Calculated properties

We ran GGA-PBEsol on ordered Zr₀.₅Ti₀.₅N (P4/mmm) and found that its mean atomic volume is 10.7 Å³ per atom. When Li₆CdCl₈ (Fm-3m) is calculated with GGA-PBE, the mean atomic volume is 19.1 Å³ per atom.